Computed values

| Compound | Symmetry | Functional | net spin moment [μB per atom] |
|---|---|---|---|
| Ba2Mg(PO4)2 | P2_1/c | DFT (r2SCAN) | 0.00 |